| formula | space group | functional | remark | result |
|---|---|---|---|---|
| CaZnSbF | P4/nmm | HSE06 + spin-orbit coupling | - | undoped conductivity over relaxation time (600 K) 0.0047 ×10¹⁸ per Ω m s; undoped conductivity over relaxation time (900 K) 0.10 ×10¹⁸ per Ω m s |
| YAgSn2Se4 | P2/m | r2SCAN + spin-orbit coupling | The undoped crystal's own electrons and holes change the coefficient by 10 μV/K or more up to 10¹⁸ per cm³ at 600 K and up to 10¹⁹ at 900 K, and the second set's often at heavier doping and lower temperature too. Those values hang on the gap, and on giving electrons and holes the same relaxation time. r2SCAN usually makes a gap too narrow. HSE06 gives these bands a gap of 0.90 eV | undoped conductivity over relaxation time (best conducting, 300 K) 1.4e-05 ×10¹⁸ per Ω m s; undoped conductivity over relaxation time (best conducting, 600 K) 0.034 ×10¹⁸ per Ω m s; undoped conductivity over relaxation time (best conducting, 900 K) 0.56 ×10¹⁸ per Ω m s; undoped conductivity over relaxation time (second, 300 K) 8.5e-06 ×10¹⁸ per Ω m s; undoped conductivity over relaxation time (second, 600 K) 0.019 ×10¹⁸ per Ω m s; undoped conductivity over relaxation time (second, 900 K) 0.34 ×10¹⁸ per Ω m s |